{"formula": "Ag₂CdSnTe₄", "sg": "I4̄", "case": "temperature: 300, bands: hse06, carriers: holes, doping: 19", "xc": "strained cells' stresses (r2SCAN)", "longitudinal elastic constant cl (input to AMSET) [GPa]": 59}
{"formula": "β-silver(I) molybdate", "case": "temperature: 900, bands: hse06, carriers: electrons, doping: 19", "xc": "strained cells' stresses (r2SCAN)", "longitudinal elastic constant cl (input to AMSET) [GPa]": 99}
{"formula": "orthorhombic dicalcium stannide", "case": "temperature: 600, bands: hse06, carriers: electrons, doping: 19", "xc": "strained cells' stresses (r2SCAN)", "longitudinal elastic constant cl (input to AMSET) [GPa]": 59}
{"formula": "In₂GaAlSiTe₄", "sg": "P1", "xc": "strained cells' stresses (r2SCAN+rVV10)", "longitudinal elastic constant cl (input to AMSET) [GPa]": 65}
{"formula": "ordered SnTe₀.₂S₀.₈", "sg": "Cmc2₁", "case": "temperature: 600, bands: hse06, carriers: holes, doping: 19", "xc": "strained cells' stresses (r2SCAN)", "longitudinal elastic constant cl (input to AMSET) [GPa]": 38}
{"formula": "zinc-blende beryllium telluride", "xc": "strained cells' stresses (r2SCAN)", "longitudinal elastic constant cl (input to AMSET) [GPa]": 116}
{"formula": "SbSiTe₃", "sg": "R3̄", "case": "temperature: 600, bands: hse06, carriers: holes, doping: 19", "xc": "strained cells' stresses (r2SCAN+rVV10)", "longitudinal elastic constant cl (input to AMSET) [GPa]": 44}
{"formula": "MoSI", "sg": "F-43m", "case": "temperature: 900, bands: hse06, carriers: electrons, doping: 19", "xc": "strained cells' stresses (r2SCAN)", "longitudinal elastic constant cl (input to AMSET) [GPa]": 94}
{"formula": "TlCu₂TaTe₄", "sg": "C2", "case": "temperature: 600, bands: hse06, carriers: holes, doping: 19", "xc": "strained cells' stresses (r2SCAN+rVV10)", "longitudinal elastic constant cl (input to AMSET) [GPa]": 39}
{"formula": "ordered In₀.₂₅Al₀.₇₅Sb", "sg": "P4̄3m", "xc": "strained cells' stresses (r2SCAN+rVV10)", "longitudinal elastic constant cl (input to AMSET) [GPa]": 93}
{"formula": "AgCu₂TaTe₄", "sg": "P4̄2m", "case": "temperature: 600, bands: hse06, carriers: electrons, doping: 19", "xc": "strained cells' stresses (r2SCAN)", "longitudinal elastic constant cl (input to AMSET) [GPa]": 52}
{"formula": "ordered Mg₀.₂₅Zn₀.₇₅Te", "sg": "I4̄2m", "xc": "strained cells' stresses (r2SCAN+rVV10)", "longitudinal elastic constant cl (input to AMSET) [GPa]": 76}
{"formula": "Te₅Se", "sg": "P2/c", "case": "temperature: 300, bands: hse06, carriers: holes, doping: 19", "xc": "strained cells' stresses (r2SCAN)", "longitudinal elastic constant cl (input to AMSET) [GPa]": 19}
{"formula": "Sr₂ZnAs₂", "sg": "Ibam", "case": "temperature: 600, bands: hse06, carriers: holes, doping: 19", "xc": "strained cells' stresses (r2SCAN+rVV10)", "longitudinal elastic constant cl (input to AMSET) [GPa]": 89}
{"formula": "BaCu₂SnSe₄ (copper barium tin selenide)", "sg": "Ama2", "xc": "strained cells' stresses (r2SCAN+rVV10)", "longitudinal elastic constant cl (input to AMSET) [GPa]": 74}
{"formula": "Y3AlPo6", "sg": "Cmc21", "case": "temperature: 900, bands: hse06, carriers: holes, doping: 19", "xc": "strained cells' stresses (r2SCAN)", "longitudinal elastic constant cl (input to AMSET) [GPa]": 62}
{"formula": "ordered CdAs₀.₂₅P₀.₇₅", "sg": "P2₁", "case": "temperature: 600, bands: hse06, carriers: holes, doping: 19", "xc": "strained cells' stresses (r2SCAN+rVV10)", "longitudinal elastic constant cl (input to AMSET) [GPa]": 111}
{"formula": "Hf4Zr6Rh9AuPb2Bi8", "sg": "P-4", "case": "temperature: 900, bands: hse06, carriers: electrons, doping: 19", "xc": "strained cells' stresses (r2SCAN)", "longitudinal elastic constant cl (input to AMSET) [GPa]": 205}
{"formula": "KNaGa₂BiSb₇", "sg": "Pmn2₁", "case": "temperature: 600, bands: hse06, carriers: electrons, doping: 19", "xc": "strained cells' stresses (r2SCAN+rVV10)", "longitudinal elastic constant cl (input to AMSET) [GPa]": 48}
{"formula": "Y₃AlTe₄Se₂", "sg": "Cmc2₁", "case": "temperature: 900, bands: hse06, carriers: holes, doping: 19", "xc": "strained cells' stresses (r2SCAN+rVV10)", "longitudinal elastic constant cl (input to AMSET) [GPa]": 85}
{"formula": "HgTe₆", "sg": "C2", "xc": "strained cells' stresses (r2SCAN+rVV10)", "longitudinal elastic constant cl (input to AMSET) [GPa]": 43}
{"formula": "Ca7Sn2Bi2", "sg": "R-3m", "case": "temperature: 900, bands: hse06, carriers: holes, doping: 19", "xc": "strained cells' stresses (r2SCAN)", "longitudinal elastic constant cl (input to AMSET) [GPa]": 55}
{"formula": "BaPTe₃", "sg": "P2₁/c", "case": "temperature: 900, bands: hse06, carriers: holes, doping: 19", "xc": "strained cells' stresses (r2SCAN)", "longitudinal elastic constant cl (input to AMSET) [GPa]": 34}
{"formula": "BeGeN2", "sg": "Pna21", "xc": "strained cells' stresses (r2SCAN)", "longitudinal elastic constant cl (input to AMSET) [GPa]": 418}